Calculated properties

Compound  Case  Functional  Remark  Result
gas-phase reaction NH3 + cyclo[OSiH2OSiH2] → NH2SiH2OSiH2OH  second reactant: a molecular model of a siloxane ring of two Si; surface modeled: silica  CCSD(T)//ωB97X-D3(BJ)  not checked against measurements  reaction enthalpy ΔHr (298 K) -83.2 kJ mol⁻¹
gas-phase reaction Si(CH3)3(OC(CH3)(CHC(CH3)(O))) → Si(CH3)3(OC(CH2)(CHC(CH3)(O))) + H  -  ωB97M(2)//PBE0-D3(BJ)  not checked against measurements  heat of reaction, ΔH, at 298 K 375.3 kJ mol⁻¹